- amorphous InGaZnO4 with a low mass density of 4.75 g cm⁻³, O atom (bonded to 1 In and 2 Ga at 1.83 to 2.22 Å), defect-free, melt-quenched sample 7: LAK on r²SCAN geometries (remark: such values missed their lab check; a learned potential made the glass) ¹⁷O QCC (C_Q) 3.44 MHz